trigonal Ga3Sb2As (P3m1, No. 156), -1.5% (0001) biaxial strain by DFT (PBEsol) -> lattice parameter a 4.165 Å, unit cell dimension c 10.43 Å, D_calc 5.590 g/cm3, average nearest-neighbor distance 2.537 Å, d_min(As–first shell) 2.464 Å, longest As–neighbour distance in the first coordination sphere 2.522 Å
cadmium bromide (CdBr2), nanosheet, at the lattice parameters of CdCl2 by DFT (LDA) -> direction-averaged hole mass m_h (harmonic mean) 0.656 m₀
monoclinic K2TaNbO6 (Pm, No. 6) by DFT (PBEsol) -> V/N 12.7 Å3/atom
tetragonal Sr2HfRuO6 (P4/mmm, No. 123), at p = 10 GPa by DFT (PBE) -> lattice parameter a 3.972 Å, unit cell dimension c 7.987 Å, D_calc 7.260 g/cm3, average nearest-neighbor distance 2.137 Å